Compound; Space group; Method; Result
Ti2HfCN2; Imm2; GGA-PBEsol; "electronic density of states near the Fermi level (within about 0.2 eV) 0.359 states/eV per atom; G_Hill 188.2 GPa; isotropic Young's modulus in the Voigt–Reuss–Hill (VRH) scheme 459.8 GPa; direction-averaged Drude plasma frequency 6.215 eV; direction-averaged ρλ 8.548 10⁻¹⁶ Ω m²; polycrystalline Poisson's ratio ν (Hill average) 0.221"
Au-Bi compound AuBi; Cmcm; r²SCAN; "electronic density of states near the Fermi level (within about 0.2 eV) 0.439 states/eV per atom; Fermi velocity averaged over the Fermi surface 8.025 10⁵ m/s"
Ir-Cu-Al compound IrCu2Al; F-43m; MS-PBEl; "electronic density of states near the Fermi level (within about 0.2 eV) 0.346 states/eV per atom; Fermi velocity averaged over the Fermi surface 7.274 10⁵ m/s"
Rh2CuInB (rhodium copper indium boride); P4/mmm; LDA; electronic density of states near the Fermi level (within about 0.2 eV) 0.264 states/eV per atom